First-principles data

1. (101) Sc5Pd4Au surface in P4/mmm, thickness t = 12.8 Å: r2SCAN density of electronic states g(E) within roughly 0.2 eV on either side of the Fermi level 0.656 states/eV per atom
2. Ti3Ga in Pm-3m: r2SCAN+SOC density of electronic states g(E) within roughly 0.2 eV on either side of the Fermi level 0.944 states/eV per atom
3. FePt4 in I4/m: r2SCAN-L density of electronic states g(E) within roughly 0.2 eV on either side of the Fermi level 1.215 states/eV per atom, spin polarisation near the Fermi level -25.13 %, largest atomic spin magnetic moment 3.208 Bohr magnetons
4. (100) NiAg2Zn5 surface in I4/mmm, thickness t = 4.0 Å: HSE06 density of electronic states g(E) within roughly 0.2 eV on either side of the Fermi level 0.311 states/eV per atom
5. (101) Ta3W2Ru surface in P4/mmm, thickness t = 12.1 Å: HSE06 density of electronic states g(E) within roughly 0.2 eV on either side of the Fermi level 0.535 states/eV per atom
6. (10-10) Y3RhGa3Sn2 surface in P-62m, thickness t = 6.2 Å: N12 (remark: doubtful) density of electronic states g(E) within roughly 0.2 eV on either side of the Fermi level 0.634 states/eV per atom
7. Fe3Ir, film with its surfaces parallel to the (100) planes, thickness ≈ 8 Å, indexed as {0001} in the underlying hexagonal cell: LDA (remark: doubtful) density of electronic states g(E) within roughly 0.2 eV on either side of the Fermi level 1.198 states/eV per atom, spin polarisation near the Fermi level -19.49 %, largest atomic spin magnetic moment 2.136 Bohr magnetons
8. (001) MnB surface in Cmcm, thickness t = 4.4 Å: HSEsol density of electronic states g(E) within roughly 0.2 eV on either side of the Fermi level 0.215 states/eV per atom, spin polarisation near the Fermi level 5.33 %, largest atomic spin magnetic moment 3.462 Bohr magnetons
9. BaLa2Co in P-3m1, (10-10) surface, 10.5 Å film: HSE06 density of electronic states g(E) within roughly 0.2 eV on either side of the Fermi level 0.853 states/eV per atom
10. Y8Ag2Ga, film with its surfaces parallel to the (100) planes, film thickness ~8 Å, plane indexed on the ordered lattice, Cu replacing the outermost Ag atoms: r2SCAN density of electronic states g(E) within roughly 0.2 eV on either side of the Fermi level 0.937 states/eV per atom
11. BaGa3Al, (100) film, about 11 Å thick: HISS (remark: doubtful) density of electronic states g(E) within roughly 0.2 eV on either side of the Fermi level 0.396 states/eV per atom
12. NiAg2Cu4 in I4mm, (100) surface, 5.5 Å film: PBEsol density of electronic states g(E) within roughly 0.2 eV on either side of the Fermi level 0.567 states/eV per atom
13. TaRu2Ge, film with its surfaces parallel to the (100) planes, film thickness ~8 Å, plane indexed on the ordered lattice, Fe replacing the outermost Ru atoms: r2SCAN density of electronic states g(E) within roughly 0.2 eV on either side of the Fermi level 0.610 states/eV per atom, spin polarisation near the Fermi level -10.40 %, largest atomic spin magnetic moment 2.550 Bohr magnetons
14. AlCu in P21/m: r2SCAN density of electronic states g(E) within roughly 0.2 eV on either side of the Fermi level 0.242 states/eV per atom, Fermi velocity averaged over the Fermi surface 10.27 10⁵ m/s
15. NbRh in P21/m: r2SCAN density of electronic states g(E) within roughly 0.2 eV on either side of the Fermi level 0.683 states/eV per atom, Fermi velocity averaged over the Fermi surface 4.906 10⁵ m/s
16. (0001) Ta surface in P63/mmc, thickness t = 5.0 Å: r2SCAN+D3(BJ)+SOC density of electronic states g(E) within roughly 0.2 eV on either side of the Fermi level 1.574 states/eV per atom
17. (001) SnGe2 surface in Imma, H-terminated 12.0 Å slab: LDA density of electronic states g(E) within roughly 0.2 eV on either side of the Fermi level 0.039 states/eV per atom
18. (110) BaHg2 surface in Imma, thickness t = 10.8 Å: WC density of electronic states g(E) within roughly 0.2 eV on either side of the Fermi level 0.609 states/eV per atom
19. (11-20) Fe5Si surface in P-3m1, thickness t = 3.9 Å: r2SCAN density of electronic states g(E) within roughly 0.2 eV on either side of the Fermi level 0.736 states/eV per atom, spin polarisation near the Fermi level -43.95 %, largest atomic spin magnetic moment 2.779 Bohr magnetons
20. Hf2Mn3Ga in P63/mmc, (10-10) surface, 4.2 Å film: PBEsol density of electronic states g(E) within roughly 0.2 eV on either side of the Fermi level 1.290 states/eV per atom, spin polarisation near the Fermi level -8.23 %, largest atomic spin magnetic moment 3.201 Bohr magnetons
21. (11-20) CoAg surface in P3m1, thickness t = 4.0 Å: PBEsol density of electronic states g(E) within roughly 0.2 eV on either side of the Fermi level 0.814 states/eV per atom, largest atomic spin magnetic moment 1.936 Bohr magnetons
22. Nb8Au in I4/mmm, (110) surface, 6.8 Å film: PBEsol density of electronic states g(E) within roughly 0.2 eV on either side of the Fermi level 1.290 states/eV per atom
23. (110) Ag5Al2 surface in I4/mmm, thickness t = 10.8 Å: SOGGA density of electronic states g(E) within roughly 0.2 eV on either side of the Fermi level 0.343 states/eV per atom
24. Co3Pt in I4/mmm, (100) surface, 3.6 Å film: r2SCAN density of electronic states g(E) within roughly 0.2 eV on either side of the Fermi level 0.644 states/eV per atom, spin polarisation near the Fermi level -64.06 %, largest atomic spin magnetic moment 2.074 Bohr magnetons